the uranium germanide UGe2 (space group #65) (+3% biaxial strain in the (100) plane) was studied in DFT-HSE06, where its theoretical band gap equals 0.0 eV. In the lab, unstrained UGe2 (orthorhombic, Cmmm) shows a band gap of 0 eV (a metal, no gap).

Within DFT-r2SCAN, AgNaIn2Se4 (space group I-42m) is found to have a theoretical band gap of 0.8 eV.

La2Ru2CPb2 (space group C2/m) was studied in TASK, where its theoretical band gap equals 0.0 eV.

the cesium manganese fluoride Cs2MnF4 (space group #139) was studied in DFT-HSE06, where its theoretical band gap equals 5.1 eV.